Calculated properties

NbW₃TiC₅ (P3m1) was studied in GGA-PBEsol, where its calculated bandgap energy equals 0.0 eV.
Ta₄AlGe (I422) was studied in DFT-LDA, where its mean atomic volume equals 16 Å3/atom.
Co₂NiRu₅ (I4/mmm) was studied in r2SCAN meta-GGA, where its lattice parameter a equals 3.713 Å, its c equals 14.53 Å, its crystal density equals 11.30 g cm⁻³ and its average nearest-neighbor distance equals 2.557 Å.
Within SevenNet-l3i5+D3(BJ) (machine-learned potential), SiSSe (Cmmm) (remark: doubtful: it relaxed to a cell whose proportions differ from the given one's by over 8%) is found to have a mean atomic volume of 25 Å3/atom.